Calculated properties

BiAg2LaO2S2 (P4mm, no. 99) was studied in DFT-r2SCAN, where its nearest neighbours (Bi–O) equals 2.31 Å, its nearest neighbours (La–O) equals 2.40 Å and its nearest neighbours (Ag–S) equals 2.63 Å.